Ta₂WGe₆ (No. 21), -1.5% uniaxial strain along [100]
functional: WC+SOC
DOS within ~0.2 eV of EF: 0.316 states/eV per atom

PtPdSi₂ (No. 31), +2.4% biaxial strain in the (100) plane
functional: SCAN
DOS within ~0.2 eV of EF: 0.246 states/eV per atom

Si₂CGe (No. 160), -1% biaxial strain in the (0001) plane
functional: PBE
DOS within ~0.2 eV of EF: 0.219 states/eV per atom
direction-averaged in-plane stress σip (positive for tension): -0.781 GPa

MnCo₂ (No. 164), at 5 GPa
functional: PW91
DOS within ~0.2 eV of EF: 1.445 states/eV per atom
average vF: 3.032 10⁵ m/s

fcc silver, at 5 GPa
functional: r2SCAN
DOS within ~0.2 eV of EF: 0.249 states/eV per atom
average vF: 14.92 10⁵ m/s
directionally averaged bare plasma frequency: 9.499 eV
direction-averaged ρλ: 8.288 10⁻¹⁶ Ω m²
observed: Ag (Fm-3m) at ambient pressure: plasma energy 9.1 eV (Drude, interband term separate)

Cs (Im-3m), -3% biaxial strain in the (111) plane
functional: PBEsol
DOS within ~0.2 eV of EF: 1.262 states/eV per atom
average vF: 5.291 10⁵ m/s
direction-averaged in-plane stress σip (positive for tension): -0.111 GPa

Sn3SSe2 (P-3m1), on the lattice of Pb3SSe2
functional: LDA
DOS within ~0.2 eV of EF: 0.437 states/eV per atom

Pt6SnSi2 (P-62m)
functional: PBEsol
DOS within ~0.2 eV of EF: 0.206 states/eV per atom

LaFe₂P₂ (No. 139)
functional: PBEsol
DOS within ~0.2 eV of EF: 0.694 states/eV per atom

La₂CoNi (No. 160)
functional: rev-vdW-DF2
DOS within ~0.2 eV of EF: 1.102 states/eV per atom

1T-tantalum disulfide
functional: r2SCAN+rVV10
DOS within ~0.2 eV of EF: 0.491 states/eV per atom
average vF: 5.438 10⁵ m/s

TiRu (R-3m)
functional: LAK
DOS within ~0.2 eV of EF: 0.710 states/eV per atom
average vF: 5.569 10⁵ m/s

LiFeZr₂O₆ (No. 25), at 8 GPa
functional: PBEsol
DOS within ~0.2 eV of EF: 0.364 states/eV per atom
near-EF spin polarization: -76.90 %
maximum atom-resolved spin moment: 3.856 μB

CdIn₂HfO₆ (No. 187)
functional: PBE
DOS within ~0.2 eV of EF: 0.104 states/eV per atom

FeCo₂NiB₄ (No. 6), at 16 GPa
functional: LDA
remark: doubtful
DOS within ~0.2 eV of EF: 0.249 states/eV per atom

L10 NiFe (No. 123), +1% biaxial strain in the (110) plane
functional: PBE
DOS within ~0.2 eV of EF: 0.620 states/eV per atom
average vF: 4.610 10⁵ m/s
near-EF spin polarization: -28.84 %
maximum atom-resolved spin moment: 2.570 μB
observed: unstrained Fe0.5Ni0.5 (alloy, Fm-3m): ordered moment 2.54 μB (single crystal, for Fe, 300 K, disordered, neutron scattering)

GaSbTe3 (C2/m)
functional: r2SCAN+D3(BJ)-ATM
DOS within ~0.2 eV of EF: 0.335 states/eV per atom

V₃Cr₃Ga₂ (No. 25), +3.38% shear strain between [001] and [010]
functional: PBEsol
DOS within ~0.2 eV of EF: 1.037 states/eV per atom

HfTiNb₂N₄ (No. 10)
functional: r2SCAN
DOS within ~0.2 eV of EF: 0.395 states/eV per atom

Hf₃Zr₂C₂N₃ (No. 8)
functional: LAK
DOS within ~0.2 eV of EF: 0.218 states/eV per atom

Cd₂SeTe (No. 166)
functional: LAK
DOS within ~0.2 eV of EF: 0.180 states/eV per atom
average vF: 4.425 10⁵ m/s

hcp Y (P63/mmc)
functional: SCAN
DOS within ~0.2 eV of EF: 1.874 states/eV per atom
average vF: 2.777 10⁵ m/s

Mn₃GaN (manganese gallium nitride) (No. 221)
functional: LDA
DOS within ~0.2 eV of EF: 0.706 states/eV per atom
near-EF spin polarization: -12.14 %
maximum atom-resolved spin moment: 0.874 μB
observed: ordered moment 2.34 μB (cubic, for Mn, 4.2 K)

Sc₃PbC (No. 221)
functional: RPBE
DOS within ~0.2 eV of EF: 0.544 states/eV per atom
modulus of rigidity (Hill average): 72.54 GPa
Young's modulus (Voigt–Reuss–Hill average): 171.2 GPa
elastic tensor component C11: 189.8 GPa
elastic tensor component C12: 38.81 GPa
elastic tensor component C44: 70.64 GPa